- Sr8Bi5I [#82]: r2SCAN+rVV10 volume 37.1 Å^3/atom
- Cs2PuI2Cl4 [#12]: r2SCAN+U volume 39.6 Å^3/atom
- Ba4AsSeI2 [#10]: r2SCAN+rVV10 volume 39.7 Å^3/atom
- ScNbCoRu [#99]: r2SCAN volume 15.7 Å^3/atom
- La2Pd3AgP4 [P-4m2]: r2SCAN volume 18.5 Å^3/atom
- CsRb(BH4)2 [#164]: r2SCAN volume 14.4 Å^3/atom
- LaCuSnSe3 [Cmcm]: r2SCAN+rVV10 volume 25.3 Å^3/atom
- BaIn2Ga2 [#139]: r2SCAN volume 26.7 Å^3/atom
- MgZn4(Se2O4)(Se2O5)2(SeO3)2 [#1]: r2SCAN volume 13.5 Å^3/atom
- Zr3As [#86]: r2SCAN volume 20.8 Å^3/atom
- MnNb4Te8 [#194]: r2SCAN+rVV10 volume 25.6 Å^3/atom
- Rb2TlBaBr5 [#36]: r2SCAN+rVV10 volume 40.1 Å^3/atom